CoNiC2O6 [R-3], +1.6% biaxial strain in the (10-10) plane, other dimensions held / GGA-PBE / net magnetic moment μ 0.1 μ_B/atom
SnCdGe2O7 [C2], -1.6% equibiaxial strain in (001) / GGA-PBEsol / directionally averaged hole effective mass (harmonic mean) 2.391 mₑ / strain energy 3.449 meV per atom / ⟨σ∥⟩ (tension positive) -2.537 GPa
MoGeSi [Cmmm], +1.2% uniaxial strain along [001] / revPBE / mean density of states in a window of roughly ±0.2 eV centred on EF 0.137 states/eV per atom
Fe2In2CSe [P4mm], +1.6% equibiaxial strain in (001) / PET-OMat-S (machine-learned potential) / cell volume per atom 19 Å³/atom
In2Ga3SbAs4 [R3m] / PET-MAD-S 1.6 (machine-learned potential) / formation enthalpy -0.3 eV/atom
Nb2SnNiO8 [C2/m], +0.5% equibiaxial strain in (001) / GGA-PBE / lattice constant a 8.945 Å / b-axis lattice constant 5.951 Å / c lattice constant 6.373 Å / theoretical density 4.810 g/cm3 / average nearest-neighbour interatomic distance 1.883 Å / shortest bond length from O to its first coordination sphere 1.777 Å
Pd2Ni5 [C2/m], spins ferromagnetic / r²SCAN (remark: doubtful: it includes the strain energy of another functional's geometry) / formation enthalpy 0.0 eV/atom
MoW5 [Cmmm] / EAM (force field) / cell volume per atom 16 Å³/atom